r2SCAN + spin-orbit coupling predicts that AcBrF2 (space group Cmcm) has a r2SCAN gap with the coupling of 5.56 eV.